First-principles data

We ran MACE-MPA-0 (machine-learned potential) on KYSn$_{2}$O$_{6}$ [No. 225] and found that its Debye temperature derived from elastic moduli is 545.5 K.
When Pd (fcc, Fm-3m) is measured, the Debye temperature is 275 K (calorimetric, approximate). When dhcp palladium is calculated with r2SCAN, the Debye temperature derived from elastic moduli is 201.5 K.
We ran LDA on wurtzite SiGe [P63mc] and found that its Debye temperature derived from elastic moduli is 469.5 K.
When MoFeCu2 [Pmmm] is calculated with MACE-MPA-0 (machine-learned potential), the Debye temperature derived from elastic moduli is 304.4 K.